individual Rh adatom at the Hf(0001) B-step with triangular microfacets / PBEsol (remark: the same calculation in r2SCAN+rVV10 missed its lab check on metal adatoms) / step-foot adsorption energy, E_ads = E(slab+atom) − E(slab) − E(atom): -8.104 eV
lone Ag adatom at a step of Au(100) whose edge runs along a close-packed row / RPBE (remark: the same calculation in r2SCAN+rVV10 missed its lab check on metal adatoms) / step-foot adsorption energy, E_ads = E(slab+atom) − E(slab) − E(atom): -2.004 eV
individual Ta adatom at the Rh(111) B-step with triangular microfacets / PBEsol (remark: the same calculation in r2SCAN+rVV10 missed its lab check on metal adatoms; the adatom is metastable, as it's lower once it enters or rearranges the surface) / step-foot adsorption energy, E_ads = E(slab+atom) − E(slab) − E(atom): -9.688 eV
single Sn adatom at a square-microfacet (A-type) step on the Pd(111) surface / RPBE (remark: the same calculation in r2SCAN+rVV10 missed its lab check on metal adatoms; the slab's magnetism may be an artefact) / step-foot adsorption energy, E_ads = E(slab+atom) − E(slab) − E(atom): -4.898 eV